Calculated properties

rhombohedral Co2 Ir1 Sc4(10-11) (space group R-3m, #166) (11.2-Å-thick slab) was studied in vdW-DF-cx (remark: doubtful: it includes the strain energy of another functional's geometry), where its surface formation energy equals 1.97 J/m^2.

Within HSE, Sc at the Co position (Sc_Co) in tetragonal Co2B (dicobalt boride) (space group I4/mcm, #140) (site fraction 1/16) (remark: doubtful: the cell isn't fully relaxed) is found to have an average DOS within approximately ±0.4 eV of the Fermi level of 0.237 states/eV per atom, a spin polarisation of the electronic states near the Fermi level of 6.71 %, a total magnetic moment per cell of 20.52 μB and a maximum local spin moment of 1.900 μB.

The (100) surface of Pu2Rh2In (space group P4/mbm) (3.7 Å film) was studied in GGA-PBEsol, where its magnetic moment per atom equals 2.15 Bohr magnetons per atom.

Within PBEsol+D3(BJ), orthorhombic Ca1 Mg1 S2(001) (space group Cmcm, #63) (10.9-Å-thick slab) (remark: doubtful: it includes the strain energy of another functional's geometry) is found to have a surface formation energy of 0.62 J/m^2.